Computed values

With hybrid DFT (HSE06), we obtain for a neutral In vacancy (next to 2 As and 2 Sb) in In2Ga3AsSb4 (Imm2) (30-atom cell) a calculated gap between the highest occupied and lowest unoccupied levels of 0.000 eV.
With DFT (LDA), we obtain for the (100) surface of Cs2PbBr4 (C2/m) (18.7 Å film) a calculated electronic band gap of 2.63 eV.
With hybrid DFT (HSE06), we obtain for Rh<sub>3</sub>Sn(111) (Pm-3m, #221) (4.5 Å thick) a work function Φ of 4.61 eV.
Calculations on Ta<sub>Ge</sub> (q = 0) (next to 1 Ge, 3 Hf and 5 Ta) in Hf<sub>2</sub>Ta<sub>3</sub>Ge<sub>4</sub> (P2<sub>1</sub>/c, #14) (36-atom supercell) with HSEsol yield a DOS near E<sub>F</sub> (about ±0.4 eV) of 0.288 states/eV per atom.
With SevenNet-l3i5 (machine-learned potential), we obtain for a neutral O interstitial in Mg2HgZn2Se5 (Cm) (30-atom cell, from the pure elements) a defect formation enthalpy ΔH<sub>f</sub> of -0.46 eV.
With hybrid DFT (HSE06), we obtain for Ti3Mo2 (R-3m) a DOS near E<sub>F</sub> (about ±0.2 eV) of 0.785 states/eV per atom.
Calculations on CaGa<sub>2</sub>Al<sub>2</sub>(100) (P4/nmm, #129) (8.6 Å thick) with DFT-PBEsol yield an E<sub>surf</sub> of 0.85 J/m².
With OFR2, we obtain for Ga<sub>Si</sub> in Co<sub>2</sub>HfSi<sub>2</sub> (I4/mmm, #139) (on 1 of 10 sublattice sites) a DOS near E<sub>F</sub> (about ±0.4 eV) of 0.534 states/eV per atom.
Calculations on 4Hc-TaSe<sub>2</sub> with r2SCAN+rVV10 yield a DOS near E<sub>F</sub> (about ±0.4 eV) of 0.634 states/eV per atom.
Calculations on V<sub>Bi</sub> (q = 0) (site 4 of 4) in BiI (P-1, #2) (Bi-rich limit, 32-atom supercell) with r2SCAN+D3(BJ) yield a defect formation enthalpy ΔH<sub>f</sub> of 1.37 eV.
Calculations on V4Cr3 (Cm) with hybrid DFT (HSE06) yield a calculated electronic band gap of 0.00 eV.
With vdW-DF-cx, we obtain for O<sub>N</sub> (next to 3 V and 3 W) in CrV<sub>2</sub>WN<sub>4</sub> (P-6m2, #187) (on 1 of 16 sublattice sites) (remark: doubtful: it includes the strain energy of another functional's geometry) a ΔE<sub>sub</sub> of 0.14 eV.
Calculations on WNi<sub>2</sub>(110) (Immm, #71) (8.5 Å thick) with DFT-PBEsol yield an E<sub>surf</sub> of 2.71 J/m².
With DFT-PBEsol, we obtain for V<sub>Co</sub> (q = 0) in RuRh<sub>3</sub>Co<sub>2</sub>Al<sub>6</sub> (P4/mmm, #123) (48-site supercell, all Δμ = 0 relative to the elemental phases) a defect formation enthalpy ΔH<sub>f</sub> of 1.47 eV.
Calculations on Zr substituting for Nb in NbAs2 (C2/m) (1 in 16) with MS1 yield a calculated gap between the highest occupied and lowest unoccupied levels of 0.000 eV.
Calculations on MnAlGe(100) (Pnma, #62) (9.3 Å thick) with vdW-DF-C09 yield a net magnetization of 0.74 μB per atom.
With r2SCAN+SOC, we obtain for TaPt<sub>5</sub>(100) (Cmmm, #65) (9.8 Å thick) (remark: doubtful: it includes the strain energy of another functional's geometry) an E<sub>surf</sub> of 2.38 J/m².
Calculations on V<sub>Mo</sub> (q = 0) in Ti<sub>2</sub>MoSi<sub>2</sub> (P4/mbm, #127) (40-atom supercell) with DFT-PBEsol yield a DOS near E<sub>F</sub> (about ±0.4 eV) of 0.531 states/eV per atom.
Calculations on YbRh2Si2 (I4/mmm) with HSE03 yield a DOS near E<sub>F</sub> (about ±0.4 eV) of 0.340 states/eV per atom.
With GW (G₀W₀@r2SCAN), we obtain for CaTi2O4-type MgAl<sub>2</sub>O<sub>4</sub> a calculated width of the largest electronic gap close to E<sub>F</sub> of 8.242 eV and a calculated gap between the highest occupied and lowest unoccupied levels of 8.242 eV.
With r2SCAN+rVV10, we obtain for Ge<sub>2</sub>TeSe<sub>2</sub>S<sub>4</sub> (C2/m, #12) an atomic volume of 22.6 Å³ per atom.
Calculations on PbSnSSe (P21/m) with TPSS (remark: doubtful) yield a hole effective mass (harmonic mean over directions) of 0.149 m0.
Calculations on MoIr<sub>2</sub>(001) (Cmcm, #63) (10.9 Å thick) with DFT (r2SCAN) yield an average nearest-neighbor distance ⟨d<sub>NN</sub>⟩ of 2.650 angstrom, a slab thickness between the outermost nuclei of 8.724 angstrom and a shortest interatomic distance d<sub>min</sub> of 2.616 angstrom.
With EAM (force field), we obtain for FeAg<sub>4</sub>Pd<sub>2</sub>Cu<sub>2</sub> (Cm, #8) an atomic volume of 15.0 Å³ per atom.